- stishovite (silicon dioxide) in P4_2/mnm: MACE-MPA-0+D3(BJ) (machine-learned potential) energy relative to the Imma structure 60.13 meV/atom
- cadmium orthostannate in Fd-3m: r2SCAN+rVV10 (remark: doubtful: it includes the strain energy of another functional's geometry) energy relative to the Imma structure 99.04 meV/atom